{"formula": "intermediate of the gas-phase ligand exchange Sc(Me-amd)3 + BH3 → ScH(Me-amd)2 + BH2N(C(CH3)(NCH3))(CH3)", "case": "singlet, with both the old and the new bonds; Me-amd: N,N'-dimethylacetamidinate", "xc": "ωB97X-D3(BJ)", "B-N distance (bond that the reaction forms) [Å]": 1.54, "B-N Mayer bond order (bond that the reaction forms)": 0.92}
{"formula": "second transition state in the aqueous cleavage of the B-N bond of B(NH2)2-NHB(NH2)2 (a cluster model of boron nitride) by water", "case": "3 further explicit waters, in pure water, associative path; at this point: H transfer", "xc": "B3LYP-D4/C-PCM", "B-N distance (bond to the leaving group) [Å]": 1.573, "magnitude of the imaginary frequency [cm-1]": 1029}